Calculated properties

LaNiB4 (I4/mmm) by r2SCAN -> ρλ product along the least favorable axis 23.4 ×10⁻¹⁶ Ω m²
HfZrCu2Ge4 (P4mm) by r2SCAN -> ρλ product along the least favorable axis 21.3 ×10⁻¹⁶ Ω m²
Nb3Co4Ga2 (P-3m1) by r2SCAN -> ρλ product along the least favorable axis 29.4 ×10⁻¹⁶ Ω m², current spin polarisation P 90 %
Sr4PdAg (C2/c) by r2SCAN -> ρλ product along the least favorable axis 41.9 ×10⁻¹⁶ Ω m²
ordered Ba0.25Sr0.75Zn (P4/mmm) by r2SCAN -> ρλ product along the least favorable axis 18.0 ×10⁻¹⁶ Ω m²
PdVSe4 (Cm) by r2SCAN+rVV10 -> ρλ product along the least favorable axis 186 ×10⁻¹⁶ Ω m², current spin polarisation P 45 %
NiIrO4 (I4_1md) by r2SCAN+U -> ρλ product along the least favorable axis 42.0 ×10⁻¹⁶ Ω m², current spin polarisation P 16 %
TiNiRhPd (Pmmm) by r2SCAN -> ρλ product along the least favorable axis 17.6 ×10⁻¹⁶ Ω m², current spin polarisation P -24 %